Simulation summary

Q: What does r²SCAN give for InS in F-43m (at 1.5 GPa)?
A: The calculated band gap E_g is 0.00 eV.
Measurements on InS (orthorhombic, Pnnm) at ambient pressure find a band gap of 1.9 eV.

Q: What does HSE06 give for intermetallic HfAgZn2 in Fm-3m, #225?
A: The calculated band gap E_g is 0.00 eV.